Computed values

Within transition-state theory on RPBE with PBEsol's prefactor, a Ni adatom on W(211) (remark: the same calculation in r2SCAN+rVV10 missed its lab check on barriers) is found to have a rate per path of hopping in the second easiest direction (25 °C) of 3.6e-05 s⁻¹, a rate per path of hopping in the second easiest direction (100 °C) of 0.087 s⁻¹, a rate per path of hopping in the second easiest direction (250 °C) of 630 s⁻¹ and a rate per path of hopping in the second easiest direction (400 °C) of 86000 s⁻¹.
Within transition-state theory on r²SCAN+rVV10, a V adatom on Cu(110) (remark: this method missed its lab check on barriers; the adatom is metastable, as it's lower once it enters or rearranges the surface) is found to have a rate per path of hopping in the second easiest direction (25 °C) of 1.3e-10 s⁻¹, a rate per path of hopping in the second easiest direction (100 °C) of 4.4e-06 s⁻¹, a rate per path of hopping in the second easiest direction (250 °C) of 0.65 s⁻¹ and a rate per path of hopping in the second easiest direction (400 °C) of 470 s⁻¹.